First-principles data

| crystal | space group | system | functional | remark | result |
|---|---|---|---|---|---|
| Zr3Hf2NbN6 | P3m1, No. 156 | - | HSEsol | - | D(E) averaged from about 0.4 eV below to about 0.4 eV above EF 0.283 states/eV per atom |
| Hf2CSn | R3m, No. 160 | - | DFT-r2SCAN | - | average volume per atom 17 Å3/atom |
| V2MoS5Te | P3m1 | - | r2SCAN+D3(BJ) | - | average volume per atom 19 Å3/atom |
| SrAs2 | P21/m, No. 11 | - | AM05 | - | D(E) averaged from about 0.2 eV below to about 0.2 eV above EF 0.142 states/eV per atom |
| Hf2SnSe4Te2 | P3m1 | - | r2SCAN+D3(BJ) | without LO-TO splitting | highest optical phonon frequency at Γ 231 1/cm |
| VSeBr | P21/m, No. 11 | at 2 GPa | HISS | - | magnetic moment 0.7 Bohr magnetons per atom |
| HfV2Si6 | C222, No. 21 | - | optB88-vdW | - | D(E) averaged from about 0.2 eV below to about 0.2 eV above EF 0.320 states/eV per atom |
| In3Al4P4As3 | R3m, No. 160 | on the lattice of In3Al4P4Sb3 | DFT-r2SCAN | without LO-TO splitting | highest optical phonon frequency at Γ 410 1/cm |
| ordered RhZn0.5Mg0.5 | P4/mmm, No. 123 | - | DFT-HSE06 | - | D(E) averaged from about 0.2 eV below to about 0.2 eV above EF 0.350 states/eV per atom; average Fermi velocity 8.690 10⁵ m/s; shear modulus (VRH average) 75.67 GPa; isotropic Young's modulus in the Voigt–Reuss–Hill (VRH) scheme 194.5 GPa; elastic tensor component C11 225.2 GPa; elastic tensor component C12 116.0 GPa |
| TaZr2CN2 | Imm2, No. 44 | - | PET-OMAD-S (machine-learned potential) | - | bulk modulus B 258 GPa |
| BaSrTlTaO6 | F-43m, No. 216 | - | BEEF-vdW | - | formation enthalpy -2.5 eV per atom |
| Sr2PdGa3 | P-6m2, No. 187 | - | DFT-PBEsol | - | phonon-limited in-plane resistivity ρab at 300 K 25.89 μΩ-cm; phonon contribution to the c-axis resistivity at 300 K 45.45 μΩ-cm; electron-phonon coupling constant λ 0.550; mean free path of electrons at 300 K 4.703 nm |